Simulation summary

LDA on r2SCAN+rVV10 geometries gives a free-standing (010) slab of polar orthorhombic (Pca21) HfO₂ with 6 cation layers (polar c axis, coverage of 1 HF per 26 Å² on each face) (remark: not checked against measurements; sensitive to the arrangement of H) an absolute electrostatic potential energy difference between the vacuum regions on either side of the slab of 0.00 eV.

r2SCAN+rVV10 predicts that a free-standing (110) slab of polar orthorhombic (Pca21) ZrO₂ with 8 cation layers (polar c axis, coverage of 3 HCl per 37 Å² on each face) (remark: not checked against measurements; sensitive to the arrangement of H) has an absolute electrostatic potential energy difference between the vacuum regions on either side of the slab of 0.01 eV and a change in ionization potential relative to the bare film (from the bulk VBM, averaged over both surfaces) of 2.55 eV.

PBEsol on r2SCAN+rVV10 geometries gives a free-standing (001) film of 6 cation layers cut from antipolar orthorhombic (Pbca) Hf0.5Zr0.5O2 (indexed on a 10.0 × 5.2 × 5.1 Å cell, Hf and Zr in alternate planes, with 2 H2O taken up on each face per 53 Å² cell) (remark: not checked against measurements; sensitive to the arrangement of H) an absolute electrostatic potential energy difference between the vacuum regions on either side of the slab of 0.00 eV.